Ge(110), with one H on each top Ge atom, after adsorbing 2.2 HCl per nm², 1.36 nm² cell / r²SCAN+rVV10 (remark: a rebuilt layer, which a real surface needn't reach; from a provisional projection) / ⟨ICOHP⟩ of H–Ge bonds, added H bound to 1 Ge: -6.02 eV / mean ICOBI per H–Ge bond, added H with 1 Ge neighbors: 0.93